First-principles data

single Ru atom adsorbed on a pseudomorphic Co bilayer on Rh(111) by DFT (PBEsol) (remark: it's partly embedded in the top layer; functionals disagree on its spin; the added element's arrangement is assumed) => d$_{min}$(adatom–Co) at the lowest-energy adsorption site 2.26 Å, vertical distance above the outermost atom of the clean surface, at the minimum-energy site 0.85 Å, net atomic charge from Bader analysis at the most stable site -0.19 e, abs(m$_{s}$) of the adatom from Hirshfeld partitioning, lowest-energy adsorption site 0.94 Bohr magnetons